K2HOCl (P21/m, monoclinic) was studied in PBEsol+D3, where its formation energy equals -1.88 eV/atom.